compound; space group; functional; result
ordered Cs₁.₅Rb₀.₅NpSe₃; C2/m, No. 12; r2SCAN+rVV10; "DOS effective mass m_d* of the conduction band 15 mₑ; N_C (300 K) 1.5e+21 per cm³; CB1–CB2 separation within the CBM spin channel 0.10 eV; hole effective mass 1.9 mₑ; density of states effective mass of holes 2.1 mₑ; effective density of states in the valence band at 300 K 7.4e+19 per cm³"
CsGaZrBr6; P-31c; r2SCAN+rVV10; "DOS effective mass m_d* of the conduction band 20 mₑ; N_C (300 K) 2.2e+21 per cm³; energy separation to the next conduction band 0.00 eV; hole effective mass 14 mₑ; density of states effective mass of holes 19 mₑ; effective density of states in the valence band at 300 K 2.1e+21 per cm³"
C₁₁H₂₂N₂S₄; P2₁, No. 4; r2SCAN+rVV10; "DOS effective mass m_d* of the conduction band 3.4 mₑ; N_C (300 K) 1.6e+20 per cm³; energy separation to the next conduction band 0.02 eV; hole effective mass 18 mₑ; density of states effective mass of holes 13 mₑ; effective density of states in the valence band at 300 K 1.1e+21 per cm³"
Rb₂SrThO₄; P2/m, No. 10; r²SCAN; "DOS effective mass m_d* of the conduction band 0.56 mₑ; N_C (300 K) 1e+19 per cm³; energy separation to the next conduction band 0.12 eV; hole effective mass 2.0 mₑ; density of states effective mass of holes 3.7 mₑ; effective density of states in the valence band at 300 K 1.8e+20 per cm³"
Cs₂CoPdO₄; C2/m, No. 12; r2SCAN+U+rVV10; "DOS effective mass m_d* of the conduction band 14 mₑ; N_C (300 K) 1.3e+21 per cm³; CB1–CB2 separation within the CBM spin channel 0.73 eV; hole effective mass 3.4 mₑ; density of states effective mass of holes 14 mₑ; effective density of states in the valence band at 300 K 1.4e+21 per cm³"
CsNaZnTe₂; C2/c, No. 15; r2SCAN+rVV10; "DOS effective mass m_d* of the conduction band 0.44 mₑ; N_C (300 K) 7.2e+18 per cm³; energy separation to the next conduction band 0.37 eV; hole effective mass 0.86 mₑ; density of states effective mass of holes 0.93 mₑ; effective density of states in the valence band at 300 K 2.2e+19 per cm³"
Mg3ZnCl8; R-3m; r2SCAN+rVV10; "DOS effective mass m_d* of the conduction band 0.51 mₑ; N_C (300 K) 9.2e+18 per cm³; energy separation to the next conduction band 1.61 eV; hole effective mass 3.5 mₑ; density of states effective mass of holes 11 mₑ; effective density of states in the valence band at 300 K 9e+20 per cm³"
Rb₂YBiO₄; P2/m, No. 10; r²SCAN; "DOS effective mass m_d* of the conduction band 1.1 mₑ; N_C (300 K) 3.1e+19 per cm³; energy separation to the next conduction band 1.48 eV; hole effective mass 0.95 mₑ; density of states effective mass of holes 1.1 mₑ; effective density of states in the valence band at 300 K 3.1e+19 per cm³"